Computed values

compound  symmetry  case  method  remark  result  measured
In  I4/mmm  +3% biaxial strain in the (100) plane, other dimensions held  DFT-PBEsol  -  computed VBM–CBM gap 0.00 eV  unstrained In (I4/mmm): band gap 0 eV (a metal, no gap)
Ni3Si  Fm-3m  -  MACE-MPA-0 (machine-learned potential)  without LO-TO splitting  highest phonon wavenumber at q = 0 (without LO–TO splitting) 283 1/cm  -
MnNi5Sn2N2  I4/mmm  -  hybrid DFT (HSE06)  -  magnetic moment 0.28 μ_B/atom  -
BaSr3Zn2  P4mm  +1% uniaxial strain along [001]  hybrid DFT (HSE06)  -  wavenumber of the lowest-lying optical phonon at the Brillouin zone centre (negative if imaginary) 29.34 1/cm  -
LiZrPtGa  F-43m  -  WC  doubtful  m_h* (harmonic average over directions) 0.735 mₑ  -
Zn6SeS5  P31m  -  hybrid DFT (HSE06)  doubtful: it includes the strain energy of another functional's geometry  mixing energy relative to ZnS and ZnSe in the P63mc structure 3.582 meV per atom  -
La2TeSeS  P2/m  -  HSE06+D3(BJ)  doubtful  m_h* (harmonic average over directions) 1.010 mₑ  -
MoBaAsO6  P312  -  DFT (r2SCAN)  without LO-TO splitting  highest phonon wavenumber at q = 0 (without LO–TO splitting) 737 1/cm  -
CoRhTa  P63/mmc  +1.5% isotropic strain within the (0001) plane  rSCAN  -  average volume per atom 13.9 A^3/atom  -
CoCuPd8  Cmmm  at 6 GPa  hybrid DFT (HSE06)  -  computed VBM–CBM gap 0.00 eV  -
LuScSe2O6F2  Pm  -  DFT (r2SCAN)  -  unit cell dimension a 4.206 Å; cell length b 6.774 Å; unit cell dimension c 6.400 Å; D_calc 4.674 g/cm3; average nearest-neighbour interatomic distance 1.828 Å; β angle of the conventional unit cell 94.11 deg  -
NbHfC2  P-6m2  -  DFT-PBEsol  -  average volume per atom 13.6 A^3/atom  -
CsLiMnTe2  I-4m2  -  DFT-PBEsol  not the ground state  m_h* (harmonic average over directions) 0.459 mₑ; Hill shear modulus 13.30 GPa; Hill-averaged Young's modulus 33.05 GPa; elastic stiffness c11 44.85 GPa; elastic stiffness c12 9.96 GPa; elastic stiffness c13 13.82 GPa  -
Pd2RhSc  P4/mmm  -  MS-B86bl  -  formation energy from the elements -0.72 eV per atom  -
InRuSr2O6  Fm-3m  -  SevenNet-0 (machine-learned potential)  not the ground state  wavenumber of the lowest-lying optical phonon at the Brillouin zone centre (negative if imaginary) -178.1 1/cm  -
BeBa2N2  I4/mmm  uniaxially strained by -1.5% along [100]  PBEsol+D3(BJ)  -  average volume per atom 19.0 A^3/atom  -
Cu8Cr  I4/mmm  -  hybrid DFT (HSE06)  -  formation energy from the elements 0.05 eV per atom  -
L12 Pd3Au  -  -  hybrid DFT (HSE06)  -  average volume per atom 15.6 A^3/atom  -
Ga2Si2O7  C2/m  -  DFT (LDA)  doubtful  m_h* (harmonic average over directions) 1.544 mₑ  -
SiO2  I-4  -  hybrid DFT (HSE06)  -  unit cell dimension a 8.789 Å; unit cell dimension c 5.064 Å; D_calc 2.040 g/cm3; average nearest-neighbour interatomic distance 1.608 Å; average distance from Si to its 4 nearest neighbors 1.609 Å  SiO2 (hexagonal): density 2650 kg/m³, or 2.65 g/cm³ (298 K)
Zr2CoIr3In2  C222  +3% biaxial strain in the (010) plane  rev-vdW-DF2  -  near-Fermi-level density of states (DOS, window half-width ≈ 0.2 eV) 0.465 states/eV per atom; spin polarization near the Fermi level 10.54 %; maximum site-projected spin moment 0.796 μB  -
Ru2HfB2  I4/mmm  -  DFT (r2SCAN)  -  near-Fermi-level density of states (DOS, window half-width ≈ 0.2 eV) 0.570 states/eV per atom  -
CdZn2S3  Cc  at 2 GPa  Stillinger-Weber (force field)  -  average volume per atom 20.8 A^3/atom  -
GaScBaTe4  P-42m  lattice fixed to that of BaAlGaTe4  LAK  -  computed smallest direct gap 2.178 eV  -